[r²SCAN] MoRe2B4 [Immm]: volume = 10 Å³ per atom
[r²SCAN] C4Si [R3m], -2.4% uniaxial strain along [0001]: volume = 7 Å³ per atom
[HSE06+D3] C4H20B4Cl2N2O6 [P-1], at 2 GPa: volume = 8 Å³ per atom
[optB88-vdW] GaBPAs [R3m], +1.2% biaxial strain in the (0001) plane: volume = 18 Å³ per atom